Calculated properties

We ran ωB97X-D3(BJ) on the reactant complex (RC) for AlH(CH3)2 + (CH3)2NNH2 → Al(CH3N(CH3)NH)(CH3)2 + H2 (protolysis, gas phase) (singlet spin state) and found that its internuclear distance R(H–H) of the bond created by the reaction is 2.19 Å and its Mayer bond index for the H-H bond formed by the reaction is 0.03.

When a zinc–vacancy defect pair (Zn(Al)–V(Al)) in alpha-Al2O3 (charge -2, spin 1, about C1 symmetry, nucleus: Al with 6 O at 1.83 to 1.99 Å, 1.92 Å from the atom with the most spin) is calculated with PBEsol on HSE06 geometries, the ²⁷Al nuclear quadrupole coupling constant (NQCC) is 3.42 MHz and the net spin within the atom's Voronoi cell is -0.003 electrons.

We ran GGA-PBEsol on interstitial Ni in HfSiO4 [I41/amd] (in the lowest form on its migration path) (remark: not checked against measurements) and found that its relaxation volume (charge state +2, electron reservoir at the VBM) is 6.9 Å3 and its relaxation volume (charge state +2, electron reservoir at the CBM) is 14.2 Å3.

When an O atom (bonded to 2 Si of the surface) of reacted N2O (split into N2 (with no bond to the surface) and O (on Si)) on bare Si0.5Ge0.5(100), with buckled dimers (p(2×2)) (coverage 0.82 per nm²) is calculated with HSE06 ΔSCF on r2SCAN+rVV10 geometries (remark: one random arrangement of the alloy; other products may be lower), the O 1s core-level binding energy (CLBE, from the surface's pre-adsorption vacuum level, aligned to one measured peak) is 536.01 eV.